According to r2SCAN meta-GGA, CsCl-type MoTa has an E − E(Cmmm ordering) of -91.05 meV per atom.

At the DFT-LDA level, rhombohedral WTa (space group R-3m) (remark: doubtful: it includes the strain energy of another functional's geometry) shows an E − E(Cmmm ordering) of -7.523 meV per atom.